Simulation summary

Ru₇W in P6̄m2 was studied in r2SCAN, where its calculated band gap equals 0.00 eV.